hexagonal barium chloroarsenate (Ba₅(AsO₄)₃Cl) (P6₃/m), T = 300 K | r²SCAN | lattice thermal conductivity κL 1.0 W/mK | lattice thermal conductivity κ_pure of isotopically pure material 1.1 W/mK | κL at 100 nm grain size 0.88 W/mK | lattice thermal diffusivity αL 0.57 mm²/s | heat capacity at constant volume (Cv) 1.84 MJ/(m³ K) | heat-capacity-weighted mean anharmonic linewidth relative to frequency (%) 6.0